DFT results

4H-SiC, vacancy–O defect pair (V<sub>Si</sub>–O<sub>i</sub>), in its lowest form at each charge / r²SCAN (remark: not checked against measurements) / minimum principal component of the elastic dipole tensor, charge state -1, Fermi level at the valence band maximum (positive for expansion): -13.8 eV / elastic dipole tensor, middle principal component, q = -1, E<sub>F</sub> at VBM, positive if the defect expands the lattice: 6.4 eV / P<sub>1</sub> in the -1 charge state for E<sub>F</sub> = E<sub>v</sub> (elastic dipole principal values ordered P<sub>1</sub> ≥ P<sub>2</sub> ≥ P<sub>3</sub>, positive for dilatation of the crystal): 13.6 eV